Computed values

| formula | space group | theory | remark | formation energy [eV per atom] |
|---|---|---|---|---|
| tetragonal TiCaB4C4 | P4/m | PET-OMat-S (machine-learned potential) | - | -0.24 |
| monoclinic BiCs2SbTe4 | C2/m | DFT-r2SCAN | - | -0.68 |
| rhombohedral PtBa4O6 | R-3c | DFT-PBE | doubtful: it includes the strain energy of another functional's geometry | -2.08 |
| CrS2 | I-42d | DFT (LDA) | doubtful: it includes the strain energy of another functional's geometry | -0.36 |